Calculated properties

α-lanthanum carbide, external pressure of 6 GPa by DFT (PBE) -> min. optical phonon freq. at Γ (imag. as negative) 302.8 cm⁻¹
AsTaCl8 in P2 by PET-OMat-S+D3(BJ) (machine-learned potential) -> min. optical phonon freq. at Γ (imag. as negative) -39.55 cm⁻¹
ScInN2 in R-3m by DFT (PBEsol) -> min. optical phonon freq. at Γ (imag. as negative) 133.3 cm⁻¹, orientationally averaged electronic relative permittivity εr,∞ 9.087
Nb2ZrTiO8 in P-42m by SevenNet-l3i5+D3(BJ) (machine-learned potential) -> min. optical phonon freq. at Γ (imag. as negative) 76.95 cm⁻¹
ZrTaGe2 in P4/mmm by MACE-MPA-0 (machine-learned potential) -> min. optical phonon freq. at Γ (imag. as negative) 58.81 cm⁻¹
Rb2NiTe2 in Immm, under +3% shear between [100] and [010] by DFT-LDA -> min. optical phonon freq. at Γ (imag. as negative) 43.31 cm⁻¹
CaPb3I8, sheet, +1.5% biaxial strain in its plane by PET-MAD-S 1.6 (machine-learned potential) -> min. optical phonon freq. at Γ (imag. as negative) 24.55 cm⁻¹
Ir3In in Pm-3m by DFT (PBEsol) -> min. optical phonon freq. at Γ (imag. as negative) 100.3 cm⁻¹
Ag6InSi in P4/mmm by PET-OMAD-S (machine-learned potential) -> min. optical phonon freq. at Γ (imag. as negative) 66.80 cm⁻¹
HfS2 (hafnium(IV) sulfide) in P-3m1, lattice parameters set to HfSe2 values by DFT-LDA -> min. optical phonon freq. at Γ (imag. as negative) 138.3 cm⁻¹
Hf2MoTiO8 in Pmm2 by SevenNet-l3i5 (machine-learned potential) -> min. optical phonon freq. at Γ (imag. as negative) -118.3 cm⁻¹
marcasite-type ruthenium diantimonide, ε_biax = +1% in the (001) plane by PET-OMat-S+D3(BJ) (machine-learned potential) -> min. optical phonon freq. at Γ (imag. as negative) 89.93 cm⁻¹
AlB2 (aluminium diboride) in P6/mmm, ε_biax = +1.5% in the (10-10) plane by DFT (PBEsol) -> min. optical phonon freq. at Γ (imag. as negative) 267.2 cm⁻¹
MnFe2Ni2 in P4/mmm by PET-OMat-S (machine-learned potential) -> min. optical phonon freq. at Γ (imag. as negative) 70.04 cm⁻¹
Sr2InMnO5F in Pmmm by DFT (PBEsol) (remark: not the ground state) -> min. optical phonon freq. at Γ (imag. as negative) -231.3 cm⁻¹
Fe3CoMn2 in P3m1 by PET-OMat-S (machine-learned potential) -> min. optical phonon freq. at Γ (imag. as negative) 84.43 cm⁻¹
CuHfTiBi3 in Pmm2 by PET-OMat-S (machine-learned potential) -> min. optical phonon freq. at Γ (imag. as negative) 48.97 cm⁻¹
Ti2Si3C5 in R3m by DFT (PBE) -> min. optical phonon freq. at Γ (imag. as negative) 73.40 cm⁻¹
In2TeS in Fmmm by PET-MAD-S 1.6 (machine-learned potential) -> min. optical phonon freq. at Γ (imag. as negative) -45.24 cm⁻¹
4H-Ge in P63/mmc, +2.4% biaxial strain in the (0001) plane, other dimensions held by DFT (PBE) -> min. optical phonon freq. at Γ (imag. as negative) 45.50 cm⁻¹
As2Sn2O7 in Fd-3m by DFT (PBEsol) -> min. optical phonon freq. at Γ (imag. as negative) -297.5 cm⁻¹
Si3C in P-4m2, ε_biax = +3.6% in the (001) plane by DFT-LDA -> min. optical phonon freq. at Γ (imag. as negative) 194.2 cm⁻¹
Ni2InSb in Immm, external pressure of 2 GPa by PET-OMat-S (machine-learned potential) -> min. optical phonon freq. at Γ (imag. as negative) 63.80 cm⁻¹
SnI2 (stannous iodide), isolated sheet by rSCAN -> min. optical phonon freq. at Γ (imag. as negative) 58.65 cm⁻¹
GeSi3 in P3m1, +1.6% uniaxial deformation along [0001], cell otherwise fixed by DFT (PBE) -> min. optical phonon freq. at Γ (imag. as negative) 91.69 cm⁻¹
GaBAsSb in R3m, lattice parameters set to InBAsSb values by PET-OMAD-S (machine-learned potential) -> min. optical phonon freq. at Γ (imag. as negative) 71.78 cm⁻¹
Zr3Ta3Mo2Si4 in Amm2 by MACE-MPA-0 (machine-learned potential) -> min. optical phonon freq. at Γ (imag. as negative) 71.70 cm⁻¹
L12 PtNi3, external pressure of 2 GPa by MEAM (force field) -> min. optical phonon freq. at Γ (imag. as negative) 163.7 cm⁻¹
RuNiSi4 in P4/mmm by MACE-MPA-0 (machine-learned potential) (remark: doubtful: it relaxed to a cell whose proportions differ from the given one's by over 8%) -> min. optical phonon freq. at Γ (imag. as negative) 93.11 cm⁻¹
Cs2LiBiCl6 in P4/mmm by DFT (PBEsol) (remark: doubtful) -> min. optical phonon freq. at Γ (imag. as negative) -41.50 cm⁻¹
Pt4GeSi3 in R3m by PET-OMat-S (machine-learned potential) -> min. optical phonon freq. at Γ (imag. as negative) -57.21 cm⁻¹
Mg2CdPAs in P3m1, lattice parameters set to Mg2ZnPAs values by PET-OMAD-S (machine-learned potential) -> min. optical phonon freq. at Γ (imag. as negative) 120.7 cm⁻¹